Relaxed structures from a DFT study of a Ga vacancy near the interface of pseudomorphic In0.5Ga0.5As on InP(001)

They can include metastable forms and reference structures, such as a clean host or a free molecule. Learned potentials proposed many of the starting structures, and made any amorphous part.

A periodic cell (As56Ga23In72P40, net moment 1 μB), relaxed in r2SCAN:
191
Lattice="11.8138 0 0 0 11.8138 0 0 0 35.5036" pbc="T T T"
As 4.378 1.607 0.777
As 10.283 1.61 0.786
As 1.534 4.376 0.786
As 7.443 4.374 0.779
As 4.374 7.513 0.784
As 10.284 7.515 0.779
As 1.535 10.278 0.779
As 7.439 10.29 0.788
In 0.011 0.044 2.22
In 5.914 0.057 2.233
In 0.009 5.959 2.226
In 5.919 5.952 2.221
Ga 2.969 2.999 2.254
Ga 8.868 3.006 2.261
Ga 2.957 8.905 2.261
Ga 8.867 8.907 2.254
As 1.621 1.505 3.701
As 7.508 1.533 3.721
As 4.314 4.5 3.708
As 10.209 4.517 3.715
As 1.603 7.422 3.721
As 7.514 7.422 3.705
As 4.311 10.403 3.707
As 10.217 10.406 3.704
In 0.024 3.021 5.131
Ga 2.97 0.053 5.191
Ga 8.86 0.055 5.176
In 5.929 3.049 5.191
Ga 2.972 5.966 5.19
Ga 8.864 5.986 5.205
In 0.002 8.925 5.176
In 5.913 8.912 5.162
As 4.35 1.535 6.641
As 10.236 1.552 6.6
As 1.6 4.491 6.63
As 7.5 10.396 6.639
As 7.482 4.564 6.697
As 4.333 7.444 6.656
As 10.213 7.476 6.68
As 1.607 10.39 6.653
Ga 8.916 3.063 8.049
In 5.893 0.016 8.133
In 0.032 0.114 8.076
Ga 2.987 3.026 8.075
In 0.02 5.982 8.104
Ga 2.988 8.922 8.126
In 5.936 6.087 8.237
Ga 8.815 8.936 8.155
As 1.631 1.555 9.537
As 7.56 1.565 9.511
As 4.344 4.474 9.563
As 10.217 4.518 9.554
As 1.601 7.453 9.574
As 4.367 10.334 9.632
As 10.242 10.453 9.569
As 7.458 7.631 9.778
Ga 2.969 0.037 10.979
In 0.031 3.033 10.972
Ga 2.982 5.956 11.024
Ga 8.851 5.983 11.033
In 5.903 2.969 11.056
In 11.804 8.894 11.083
As 8.736 11.807 11.055
In 6.046 9.268 11.487
As 10.259 1.473 12.386
As 4.372 1.398 12.481
As 1.627 4.445 12.48
As 7.502 4.462 12.479
As 4.366 7.41 12.47
As 10.215 7.389 12.516
As 1.631 10.358 12.482
In 5.989 11.371 13.613
Ga 2.977 2.897 13.903
Ga 8.805 2.88 13.876
Ga 2.952 8.797 13.935
Ga 8.709 8.861 13.894
In 5.88 5.896 13.984
In 11.797 5.863 13.976
In 11.788 11.746 13.952
As 7.447 1.264 15.188
As 1.586 1.463 15.368
As 4.305 4.339 15.393
As 10.192 4.312 15.368
As 7.507 7.334 15.446
As 1.587 7.355 15.411
As 4.329 10.249 15.374
As 10.184 10.238 15.374
In 5.914 2.782 16.771
Ga 2.95 5.845 16.832
Ga 8.839 5.797 16.838
Ga 2.958 11.76 16.789
Ga 8.848 11.758 16.773
In 11.807 2.898 16.89
In 5.894 8.796 16.907
In 11.793 8.804 16.895
As 4.358 1.315 18.29
As 10.248 1.319 18.287
As 7.416 4.38 18.265
As 1.528 4.477 18.314
As 4.352 7.222 18.324
As 10.25 7.213 18.304
As 1.544 10.384 18.293
As 7.447 10.392 18.299
In 2.956 2.903 19.858
In 8.853 2.886 19.872
In 5.908 5.814 19.885
In 11.805 5.865 19.922
In 2.945 8.814 19.872
In 8.85 8.81 19.859
In 5.904 11.762 19.909
In 11.806 11.762 19.895
P 7.364 7.341 21.347
P 7.365 1.448 21.379
P 1.46 1.454 21.357
P 4.429 4.357 21.372
P 10.331 4.36 21.367
P 1.46 7.366 21.377
P 4.43 10.272 21.371
P 10.336 10.269 21.363
In 2.952 5.87 22.831
In 8.855 5.87 22.829
In 2.948 11.779 22.828
In 8.859 11.77 22.833
In 5.904 2.915 22.878
In 11.812 2.915 22.867
In 5.906 8.81 22.859
In 11.807 8.829 22.875
P 4.414 1.438 24.333
P 10.325 1.438 24.329
P 1.475 4.407 24.329
P 7.382 4.41 24.333
P 4.418 7.345 24.331
P 10.321 7.346 24.33
P 1.475 10.318 24.332
P 7.38 10.304 24.325
In 2.951 2.933 25.813
In 8.861 2.932 25.811
In 5.906 5.886 25.814
In 11.812 5.886 25.81
In 2.953 8.84 25.81
In 8.858 8.837 25.813
In 5.906 11.787 25.807
In 11.813 11.795 25.813
P 1.47 1.464 27.293
P 7.376 1.461 27.288
P 4.426 4.417 27.292
P 10.334 4.417 27.291
P 1.47 7.37 27.29
P 7.377 7.369 27.294
P 4.427 10.323 27.292
P 10.333 10.323 27.291
In 0.001 2.95 28.772
In 5.909 2.947 28.771
In 2.954 5.903 28.773
In 8.862 5.902 28.774
In 0.001 8.856 28.772
In 5.908 8.856 28.773
In 2.955 11.809 28.773
In 8.861 11.809 28.772
P 4.423 1.487 30.253
P 10.329 1.487 30.251
P 1.48 4.425 30.253
P 7.386 4.425 30.253
P 4.422 7.394 30.253
P 10.329 7.394 30.254
P 1.48 10.332 30.253
P 7.387 10.332 30.253
In 0.003 0.012 31.713
In 5.911 0.011 31.714
In 0.004 5.918 31.713
In 5.911 5.92 31.715
In 2.957 2.965 31.754
In 8.865 2.965 31.753
In 2.957 8.871 31.754
In 8.863 8.873 31.755
P 1.47 1.473 33.217
P 7.379 1.472 33.215
P 4.436 4.472 33.216
P 10.344 4.472 33.215
P 1.471 7.378 33.216
P 7.376 7.381 33.219
P 4.437 10.378 33.215
P 10.342 10.381 33.216
In 2.961 0.027 34.724
In 8.868 0.03 34.727
In 0.007 2.982 34.675
In 5.916 2.981 34.67
In 2.96 5.935 34.726
In 8.869 5.935 34.724
In 0.006 8.888 34.669
In 5.913 8.892 34.679

A periodic cell (As56Ga23In72P40, charge -1), relaxed in r2SCAN:
191
Lattice="11.8138 0 0 0 11.8138 0 0 0 35.5036" pbc="T T T"
As 4.36 1.605 0.774
As 10.265 1.611 0.778
As 1.514 4.377 0.777
As 7.424 4.376 0.776
As 4.356 7.515 0.777
As 10.261 7.516 0.776
As 1.515 10.282 0.775
As 7.414 10.288 0.776
In 5.89 0.049 2.235
In 11.8 0.045 2.222
In 5.894 5.952 2.222
In 11.797 5.954 2.225
Ga 2.942 2.998 2.251
Ga 8.847 3.003 2.26
Ga 2.933 8.903 2.258
Ga 8.833 8.906 2.25
As 1.59 1.512 3.697
As 7.485 1.527 3.711
As 4.285 4.5 3.698
As 10.186 4.51 3.711
As 1.575 7.422 3.71
As 7.484 7.421 3.707
As 4.281 10.399 3.707
As 10.176 10.411 3.689
In 11.807 3.018 5.148
Ga 2.934 0.055 5.191
Ga 8.833 0.058 5.185
In 5.897 3.039 5.177
Ga 2.938 5.963 5.187
Ga 8.833 5.975 5.206
In 5.874 8.905 5.176
In 11.768 8.922 5.153
As 4.315 1.539 6.631
As 10.204 1.554 6.618
As 1.57 4.494 6.635
As 1.534 10.4 6.622
As 7.47 10.395 6.634
As 7.452 4.539 6.68
As 4.286 7.432 6.656
As 10.19 7.464 6.664
In 5.865 0.026 8.128
In 0 0.117 8.108
Ga 2.956 3.024 8.089
Ga 8.878 3.064 8.077
In 11.799 5.98 8.12
Ga 2.898 8.923 8.089
Ga 8.785 8.917 8.141
In 5.896 6.045 8.22
As 7.509 1.574 9.534
As 4.244 10.37 9.538
As 1.607 1.564 9.559
As 4.314 4.456 9.582
As 10.176 4.538 9.579
As 1.552 7.461 9.589
As 10.196 10.44 9.572
As 7.415 7.593 9.717
Ga 2.994 0.088 11.031
In 0.007 3.051 10.987
Ga 2.942 5.948 11.036
In 5.822 2.926 11.133
Ga 8.808 6.023 11.068
In 11.754 8.901 11.123
As 8.693 11.808 11.059
In 5.924 9.272 11.273
As 10.248 1.474 12.39
As 4.358 7.407 12.434
As 7.487 4.449 12.479
As 1.581 4.471 12.502
As 1.634 10.357 12.475
As 4.476 1.258 12.61
As 10.075 7.52 12.589
In 6.564 10.875 13.625
Ga 3.023 2.872 13.841
Ga 8.81 2.883 13.898
Ga 2.995 8.82 13.927
In 5.898 5.926 13.973
In 11.744 5.952 13.962
In 11.812 11.761 13.95
Ga 8.63 9.066 14.112
As 7.462 1.245 15.176
As 4.444 10.278 15.289
As 1.628 1.473 15.355
As 4.322 4.343 15.366
As 10.217 4.327 15.366
As 1.62 7.366 15.398
As 7.523 7.323 15.495
As 10.294 10.277 15.481
In 5.949 2.789 16.734
Ga 3.045 11.763 16.729
Ga 8.892 0.002 16.789
Ga 2.971 5.836 16.809
In 0.029 2.904 16.868
Ga 8.865 5.788 16.851
In 0.07 8.806 16.939
In 5.877 8.794 16.913
As 4.397 1.329 18.275
As 10.293 1.349 18.313
As 7.439 4.374 18.273
As 1.551 4.481 18.311
As 4.357 7.209 18.336
As 10.284 7.222 18.308
As 1.634 10.408 18.294
As 7.472 10.398 18.282
In 2.982 2.902 19.84
In 8.87 8.821 19.843
In 8.879 2.896 19.882
In 5.933 5.812 19.879
In 0.014 5.867 19.918
In 2.981 8.817 19.883
In 0.041 11.765 19.879
In 5.935 11.764 19.889
P 7.387 7.348 21.344
P 7.387 1.448 21.382
P 1.49 1.46 21.361
P 4.449 4.356 21.372
P 10.355 4.37 21.38
P 1.482 7.37 21.382
P 4.465 10.281 21.377
P 10.368 10.275 21.352
In 2.973 5.869 22.824
In 8.872 5.878 22.825
In 2.972 11.781 22.824
In 8.884 11.769 22.821
In 0.021 2.915 22.863
In 5.922 2.913 22.872
In 0.01 8.831 22.868
In 5.932 8.813 22.856
P 4.431 1.44 24.337
P 10.342 1.44 24.328
P 1.492 4.41 24.331
P 7.397 4.413 24.331
P 4.436 7.349 24.329
P 10.336 7.352 24.333
P 1.491 10.322 24.33
P 7.404 10.309 24.327
In 2.964 2.933 25.81
In 8.872 2.933 25.803
In 0.01 5.886 25.804
In 5.917 5.886 25.809
In 2.965 8.84 25.803
In 8.871 8.839 25.813
In 0.011 11.794 25.808
In 5.921 11.786 25.802
P 1.477 1.466 27.293
P 7.386 1.464 27.286
P 4.434 4.42 27.292
P 10.341 4.419 27.289
P 1.478 7.373 27.288
P 7.384 7.372 27.294
P 4.435 10.325 27.289
P 10.342 10.327 27.292
In 0.004 2.949 28.769
In 5.913 2.947 28.766
In 2.957 5.903 28.769
In 8.865 5.901 28.77
In 0.005 8.855 28.768
In 5.91 8.855 28.77
In 2.96 11.808 28.768
In 8.865 11.81 28.769
P 4.422 1.489 30.249
P 10.328 1.49 30.25
P 1.479 4.428 30.25
P 7.385 4.426 30.25
P 10.328 7.397 30.25
P 1.479 10.334 30.249
P 7.386 10.335 30.25
P 4.42 7.396 30.251
In 5.906 0.011 31.711
In 11.812 0.011 31.71
In 5.905 5.917 31.711
In 11.812 5.918 31.711
In 2.953 2.964 31.75
In 8.859 2.965 31.751
In 2.95 8.871 31.751
In 8.858 8.872 31.751
P 1.461 1.474 33.211
P 7.369 1.474 33.211
P 4.427 4.473 33.212
P 10.334 4.475 33.211
P 1.46 7.381 33.212
P 7.366 7.382 33.212
P 4.425 10.381 33.209
P 10.333 10.382 33.212
In 2.946 0.026 34.723
In 8.852 0.028 34.726
In 5.901 2.979 34.671
In 11.807 2.981 34.67
In 2.946 5.934 34.724
In 8.853 5.935 34.722
In 5.895 8.889 34.671
In 11.804 8.887 34.671

A periodic cell (As56Ga23In72P40, charge -3), relaxed in r2SCAN:
191
Lattice="11.8138 0 0 0 11.8138 0 0 0 35.5036" pbc="T T T"
As 4.373 1.569 0.777
As 10.28 1.562 0.772
As 1.53 4.34 0.771
As 7.436 4.34 0.775
As 4.375 7.474 0.771
As 10.283 7.475 0.776
As 1.532 10.246 0.776
As 7.439 10.253 0.772
In 5.907 0.003 2.245
In 5.906 5.911 2.242
In 11.813 5.904 2.242
In 11.811 11.811 2.245
Ga 8.854 2.944 2.264
Ga 2.947 2.955 2.266
Ga 2.958 8.86 2.266
Ga 8.865 8.87 2.264
As 1.599 1.466 3.702
As 7.507 1.463 3.711
As 4.3 4.444 3.698
As 10.212 4.428 3.69
As 1.605 7.371 3.698
As 7.507 7.387 3.69
As 4.306 10.349 3.703
As 10.212 10.351 3.711
Ga 2.952 0 5.202
Ga 8.859 0 5.223
In 11.792 2.93 5.198
In 5.894 2.953 5.192
Ga 2.952 5.907 5.201
Ga 8.859 5.907 5.165
In 0.011 8.861 5.192
In 5.926 8.885 5.198
As 4.317 1.458 6.647
As 1.584 4.425 6.631
As 7.487 4.463 6.607
As 4.321 7.389 6.631
As 10.231 7.351 6.607
As 1.588 10.356 6.647
As 10.209 1.472 6.667
As 7.509 10.342 6.667
Ga 2.929 2.93 8.114
Ga 8.751 2.938 8.127
In 5.909 5.918 8.137
In 11.809 5.896 8.137
Ga 2.976 8.885 8.114
Ga 8.967 8.877 8.127
In 5.993 0.098 8.194
In 11.725 11.716 8.194
As 1.546 1.471 9.565
As 4.301 4.413 9.559
As 10.208 4.4 9.556
As 1.604 7.401 9.559
As 7.511 7.414 9.556
As 4.359 10.344 9.565
As 7.671 1.41 9.668
As 10.047 10.404 9.668
In 5.974 2.903 10.934
In 11.745 8.912 10.934
Ga 2.953 0.001 11.005
Ga 2.953 5.907 11.012
Ga 8.859 5.907 11.004
In 11.716 2.872 11.117
In 6.003 8.943 11.116
As 10.026 1.326 12.359
As 7.693 10.489 12.358
As 4.357 1.457 12.464
As 1.577 4.424 12.457
As 7.497 4.43 12.474
As 4.328 7.391 12.457
As 10.222 7.384 12.474
As 1.548 10.358 12.464
Ga 8.943 2.916 13.849
Ga 8.776 8.899 13.848
In 11.733 0.09 13.877
Ga 2.966 2.938 13.876
In 5.914 5.909 13.938
In 11.806 5.906 13.938
Ga 2.94 8.878 13.876
In 5.987 11.725 13.876
As 1.599 1.493 15.379
As 7.51 1.508 15.37
As 4.306 4.399 15.39
As 10.206 4.409 15.405
As 1.6 7.416 15.39
As 7.514 7.406 15.405
As 4.307 10.323 15.379
As 10.21 10.308 15.37
Ga 2.953 0.001 16.797
Ga 8.86 0.001 16.778
Ga 2.953 5.908 16.803
Ga 8.86 5.908 16.822
In 5.918 2.938 16.858
In 0.006 2.953 16.859
In 5.9 8.863 16.859
In 11.802 8.877 16.858
As 4.364 1.38 18.314
As 10.272 1.377 18.307
As 1.541 4.529 18.316
As 7.444 4.521 18.322
As 4.365 7.287 18.316
As 10.276 7.294 18.322
As 1.542 10.435 18.314
As 7.448 10.439 18.307
In 5.909 0 19.901
In 11.811 0.002 19.901
In 8.864 2.948 19.855
In 2.955 2.954 19.857
In 0 5.91 19.907
In 5.906 5.906 19.907
In 2.952 8.861 19.857
In 8.856 8.868 19.855
P 1.47 1.5 21.382
P 7.378 1.497 21.384
P 4.435 4.408 21.386
P 10.343 4.407 21.382
P 1.471 7.407 21.386
P 7.377 7.408 21.382
P 4.437 10.316 21.382
P 10.342 10.318 21.384
In 2.953 0.001 22.828
In 8.86 0.001 22.832
In 2.953 5.908 22.832
In 8.86 5.908 22.827
In 0 2.954 22.87
In 5.908 2.953 22.869
In 5.906 8.861 22.87
In 11.812 8.863 22.869
P 4.424 1.469 24.341
P 10.331 1.47 24.343
P 1.482 4.438 24.343
P 7.39 4.439 24.341
P 4.424 7.377 24.343
P 10.33 7.376 24.341
P 1.482 10.346 24.341
P 7.389 10.345 24.343
In 0 0.001 25.814
In 5.906 0 25.814
In 2.953 2.954 25.813
In 8.86 2.955 25.814
In -0.001 5.908 25.814
In 5.907 5.907 25.814
In 2.953 8.862 25.813
In 8.86 8.861 25.814
P 1.475 1.477 27.298
P 7.382 1.477 27.297
P 4.431 4.431 27.297
P 10.338 4.431 27.298
P 1.475 7.384 27.297
P 7.382 7.384 27.298
P 4.431 10.338 27.298
P 10.338 10.338 27.297
In 2.953 0.001 28.778
In 8.86 0.001 28.778
In -0.001 2.954 28.777
In 5.906 2.954 28.777
In 2.953 5.907 28.778
In 8.86 5.907 28.778
In 0 8.861 28.777
In 5.907 8.861 28.777
P 4.424 1.485 30.253
P 10.331 1.485 30.253
P 1.482 4.423 30.253
P 7.388 4.423 30.252
P 4.424 7.392 30.253
P 10.331 7.392 30.252
P 1.482 10.33 30.253
P 7.389 10.33 30.253
In 0 0 31.721
In 5.906 0.001 31.721
In 5.907 5.908 31.721
In 11.813 5.907 31.721
In 2.952 2.953 31.761
In 8.859 2.955 31.761
In 2.954 8.861 31.761
In 8.86 8.86 31.761
P 1.47 1.454 33.211
P 7.376 1.456 33.209
P 4.435 4.453 33.209
P 10.341 4.454 33.211
P 1.47 7.362 33.209
P 7.378 7.361 33.211
P 4.436 10.361 33.211
P 10.344 10.359 33.209
In 2.953 0 34.737
In 8.86 0 34.73
In 5.904 2.954 34.684
In 11.81 2.952 34.684
In 2.953 5.907 34.732
In 8.86 5.907 34.737
In 0.001 8.86 34.684
In 5.909 8.862 34.684

A periodic cell (As56Ga23In72P40, charge -2, net moment 1 μB), relaxed in r2SCAN:
191
Lattice="11.8138 0 0 0 11.8138 0 0 0 35.5036" pbc="T T T"
As 4.375 1.569 0.772
As 10.281 1.564 0.771
As 1.532 4.339 0.769
As 7.438 4.337 0.771
As 4.375 7.475 0.769
As 10.282 7.477 0.772
As 1.532 10.245 0.772
As 7.44 10.249 0.771
In 5.907 0.001 2.231
In 0 5.906 2.226
In 5.906 5.907 2.226
In 0 11.812 2.231
Ga 8.857 2.947 2.256
Ga 2.952 2.954 2.256
Ga 2.955 8.859 2.256
Ga 8.863 8.866 2.256
As 1.603 1.464 3.696
As 7.506 1.462 3.702
As 4.301 4.446 3.696
As 10.214 4.436 3.687
As 1.604 7.368 3.696
As 7.506 7.378 3.687
As 4.302 10.35 3.696
As 10.213 10.352 3.703
Ga 2.953 0 5.193
Ga 8.859 0.001 5.202
In 11.809 2.944 5.172
In 5.897 2.953 5.176
Ga 2.953 5.907 5.193
Ga 8.86 5.907 5.162
In 0.009 8.862 5.175
In 5.911 8.87 5.172
As 4.316 1.468 6.643
As 10.224 1.479 6.637
As 1.588 4.428 6.634
As 7.486 4.456 6.61
As 4.317 7.387 6.634
As 10.232 7.359 6.609
As 1.59 10.348 6.642
As 7.496 10.335 6.637
Ga 2.933 2.933 8.116
Ga 8.809 2.95 8.098
In 5.912 5.918 8.132
In 11.808 5.898 8.131
Ga 2.972 8.882 8.115
Ga 8.915 8.867 8.099
In 5.964 0.051 8.16
In 11.753 11.76 8.162
As 7.625 1.437 9.598
As 1.551 1.484 9.573
As 4.316 4.409 9.562
As 10.219 4.404 9.56
As 1.588 7.408 9.562
As 7.5 7.415 9.559
As 4.352 10.332 9.574
As 10.085 10.386 9.602
Ga 2.952 0.002 11
In 5.972 2.906 11.008
Ga 2.952 5.909 11.036
Ga 8.859 5.909 10.996
In 11.742 8.913 11.002
In 11.72 2.877 11.13
In 5.999 8.939 11.131
As 10.015 1.33 12.344
As 7.7 10.489 12.345
As 4.35 1.442 12.478
As 1.578 4.425 12.467
As 7.512 4.44 12.487
As 4.325 7.393 12.467
As 10.206 7.379 12.486
As 1.552 10.374 12.476
In 11.717 0.095 13.888
Ga 2.963 2.939 13.899
Ga 8.954 2.913 13.867
Ga 2.94 8.878 13.898
Ga 8.763 8.905 13.866
In 6 11.721 13.89
In 5.907 5.91 13.956
In 11.81 5.909 13.955
As 1.59 1.493 15.382
As 7.513 1.508 15.374
As 4.306 4.396 15.4
As 10.209 4.411 15.412
As 1.598 7.42 15.399
As 7.509 7.406 15.412
As 4.313 10.324 15.382
As 10.205 10.309 15.373
Ga 2.952 0.001 16.805
Ga 8.859 0.001 16.792
Ga 2.952 5.908 16.817
Ga 8.859 5.908 16.832
In 5.919 2.936 16.872
In 0.007 2.955 16.877
In 5.897 8.862 16.877
In 11.799 8.881 16.872
As 4.362 1.379 18.316
As 10.272 1.376 18.312
As 1.542 4.53 18.323
As 7.445 4.521 18.324
As 4.363 7.285 18.323
As 10.274 7.295 18.324
As 1.543 10.437 18.316
As 7.447 10.439 18.312
In -0.001 0.002 19.91
In 5.907 -0.001 19.91
In 8.864 2.947 19.865
In 2.955 2.954 19.867
In 5.907 5.904 19.916
In 11.812 5.911 19.916
In 2.95 8.861 19.866
In 8.856 8.868 19.865
P 1.47 1.5 21.384
P 7.377 1.497 21.384
P 4.436 4.407 21.388
P 10.344 4.407 21.384
P 1.47 7.407 21.388
P 7.376 7.407 21.384
P 4.436 10.315 21.384
P 10.343 10.318 21.385
In 2.953 0 22.833
In 8.86 0 22.836
In 2.953 5.907 22.837
In 8.86 5.907 22.833
In 0 2.954 22.875
In 5.908 2.952 22.875
In 5.906 8.861 22.875
In 11.811 8.862 22.875
P 4.424 1.468 24.342
P 10.331 1.47 24.343
P 1.482 4.438 24.343
P 7.39 4.438 24.342
P 4.424 7.376 24.343
P 10.33 7.376 24.342
P 1.482 10.346 24.342
P 7.389 10.344 24.343
In 0 0.001 25.816
In 5.907 0 25.816
In 2.954 2.953 25.815
In 8.86 2.954 25.816
In -0.001 5.907 25.816
In 5.907 5.907 25.816
In 2.953 8.861 25.815
In 8.86 8.86 25.816
P 1.475 1.477 27.298
P 7.382 1.477 27.297
P 4.432 4.43 27.297
P 10.338 4.431 27.298
P 1.475 7.384 27.297
P 7.382 7.383 27.298
P 4.431 10.337 27.298
P 10.338 10.337 27.297
In 2.953 0 28.776
In 8.86 0 28.776
In 0 2.953 28.775
In 5.907 2.953 28.776
In 2.953 5.907 28.776
In 8.86 5.907 28.776
In 0 8.86 28.776
In 5.907 8.86 28.775
P 4.424 1.484 30.252
P 10.332 1.485 30.252
P 1.482 4.422 30.253
P 7.389 4.422 30.252
P 4.425 7.391 30.253
P 10.332 7.391 30.252
P 1.483 10.329 30.252
P 7.389 10.329 30.252
In 0 0 31.716
In 5.907 0 31.716
In 0 5.906 31.716
In 5.907 5.907 31.716
In 2.953 2.953 31.757
In 8.86 2.954 31.756
In 2.954 8.861 31.757
In 8.86 8.86 31.756
P 1.47 1.453 33.21
P 7.377 1.454 33.208
P 4.436 4.453 33.208
P 10.343 4.453 33.21
P 1.471 7.361 33.208
P 7.378 7.36 33.21
P 4.436 10.36 33.211
P 10.344 10.359 33.208
In 2.953 0 34.729
In 8.86 0 34.724
In 5.906 2.953 34.675
In 11.812 2.952 34.676
In 2.953 5.907 34.725
In 8.86 5.907 34.729
In 0.001 8.86 34.675
In 5.909 8.861 34.676

A periodic cell (As56Ga23In72P40, charge -1), relaxed in r2SCAN:
191
Lattice="11.8138 0 0 0 11.8138 0 0 0 35.5036" pbc="T T T"
As 4.374 1.571 0.771
As 10.281 1.567 0.771
As 1.532 4.338 0.768
As 7.439 4.336 0.77
As 4.373 7.477 0.768
As 10.281 7.479 0.77
As 1.531 10.244 0.771
As 7.439 10.248 0.771
In 0 -0.001 2.222
In 5.905 0.002 2.222
In 0 5.907 2.215
In 5.906 5.907 2.215
Ga 8.857 2.95 2.252
Ga 2.952 2.955 2.25
Ga 2.954 8.86 2.25
Ga 8.862 8.865 2.252
As 1.605 1.462 3.694
As 7.507 1.46 3.7
As 4.302 4.449 3.694
As 10.215 4.441 3.686
As 1.604 7.365 3.694
As 7.504 7.373 3.686
As 4.301 10.353 3.694
As 10.213 10.355 3.7
Ga 2.953 0 5.19
Ga 8.86 0 5.196
In 11.813 2.948 5.159
In 5.899 2.953 5.162
Ga 2.953 5.907 5.188
Ga 8.86 5.907 5.163
In 0.007 8.861 5.162
In 5.907 8.866 5.159
As 4.317 1.475 6.64
As 10.228 1.484 6.628
As 1.59 4.426 6.632
As 7.484 4.45 6.611
As 4.316 7.388 6.632
As 10.236 7.364 6.611
As 1.589 10.339 6.64
As 7.491 10.331 6.628
Ga 2.934 2.934 8.118
Ga 8.821 2.948 8.098
In 5.912 5.918 8.125
In 11.808 5.896 8.125
Ga 2.972 8.881 8.118
Ga 8.898 8.867 8.098
In 5.962 0.044 8.151
In 11.758 11.771 8.151
As 7.616 1.439 9.591
As 1.554 1.483 9.571
As 4.318 4.413 9.56
As 10.223 4.406 9.559
As 1.588 7.401 9.56
As 7.497 7.409 9.558
As 4.352 10.332 9.571
As 10.104 10.376 9.591
Ga 2.953 0.001 10.998
In 5.972 2.909 11.023
Ga 8.86 5.907 10.998
In 11.748 8.905 11.023
In 11.723 2.878 11.13
Ga 2.953 5.907 11.053
In 5.997 8.936 11.13
As 10.014 1.325 12.322
As 7.706 10.49 12.321
As 4.35 1.441 12.474
As 1.578 4.421 12.468
As 7.516 4.436 12.488
As 4.327 7.394 12.468
As 10.204 7.378 12.488
As 1.556 10.374 12.474
In 11.716 0.094 13.892
Ga 2.962 2.938 13.913
Ga 8.964 2.903 13.875
Ga 2.943 8.877 13.913
Ga 8.755 8.912 13.875
In 6.004 11.721 13.892
In 5.908 5.907 13.965
In 11.812 5.907 13.965
As 1.587 1.489 15.38
As 7.516 1.503 15.37
As 4.308 4.396 15.4
As 10.211 4.41 15.411
As 1.598 7.419 15.4
As 7.508 7.406 15.411
As 4.319 10.326 15.38
As 10.204 10.312 15.37
Ga 2.953 0.001 16.815
Ga 8.86 0.001 16.807
Ga 2.953 5.908 16.831
Ga 8.86 5.908 16.839
In 5.92 2.933 16.879
In 0.008 2.954 16.887
In 5.898 8.861 16.887
In 11.8 8.882 16.879
As 4.362 1.379 18.316
As 10.274 1.377 18.314
As 1.541 4.53 18.324
As 7.445 4.518 18.322
As 4.364 7.285 18.324
As 10.274 7.297 18.322
As 1.543 10.436 18.316
As 7.446 10.438 18.314
In 0 0.002 19.919
In 5.906 -0.001 19.919
In 8.864 2.949 19.874
In 2.955 2.954 19.876
In 5.907 5.902 19.924
In 11.812 5.913 19.924
In 2.95 8.862 19.877
In 8.855 8.867 19.874
P 1.47 1.5 21.384
P 7.376 1.498 21.384
P 4.436 4.408 21.388
P 10.343 4.409 21.384
P 1.47 7.408 21.388
P 7.376 7.406 21.384
P 4.436 10.316 21.384
P 10.343 10.318 21.384
In 2.953 0.001 22.841
In 8.86 0.001 22.841
In 2.953 5.908 22.843
In 8.86 5.908 22.84
In 0 2.955 22.88
In 5.908 2.952 22.881
In 5.906 8.86 22.88
In 11.811 8.863 22.881
P 4.424 1.469 24.343
P 10.331 1.471 24.343
P 1.482 4.438 24.343
P 7.389 4.439 24.343
P 4.424 7.377 24.343
P 10.33 7.377 24.343
P 1.481 10.346 24.343
P 7.388 10.345 24.343
In -0.001 0.002 25.819
In 5.906 0 25.819
In 2.953 2.954 25.818
In 8.86 2.954 25.819
In 5.906 5.907 25.819
In 11.813 5.908 25.819
In 2.952 8.861 25.819
In 8.859 8.861 25.819
P 1.475 1.477 27.298
P 7.381 1.477 27.297
P 4.431 4.431 27.298
P 10.338 4.431 27.298
P 1.474 7.384 27.298
P 7.381 7.384 27.298
P 4.431 10.338 27.298
P 10.338 10.338 27.297
In 2.953 0.001 28.777
In 8.86 0.001 28.777
In -0.001 2.954 28.776
In 5.906 2.954 28.776
In 2.953 5.908 28.777
In 8.86 5.908 28.777
In -0.001 8.861 28.776
In 5.906 8.861 28.776
P 4.424 1.485 30.253
P 10.331 1.486 30.253
P 1.482 4.423 30.253
P 7.388 4.423 30.253
P 4.424 7.392 30.253
P 10.33 7.392 30.253
P 1.482 10.33 30.253
P 7.388 10.33 30.253
In -0.001 0 31.713
In 5.906 0.001 31.713
In 5.907 5.908 31.713
In 11.813 5.907 31.713
In 2.952 2.953 31.754
In 8.86 2.954 31.754
In 2.953 8.862 31.754
In 8.86 8.861 31.754
P 1.47 1.453 33.21
P 7.377 1.454 33.209
P 4.436 4.454 33.208
P 10.342 4.454 33.21
P 1.47 7.361 33.208
P 7.377 7.361 33.21
P 4.436 10.362 33.21
P 10.342 10.361 33.209
In 2.953 0.001 34.724
In 8.86 0 34.722
In 5.906 2.954 34.669
In 11.811 2.953 34.67
In 2.953 5.907 34.72
In 8.86 5.907 34.724
In 0 8.861 34.669
In 5.908 8.862 34.67
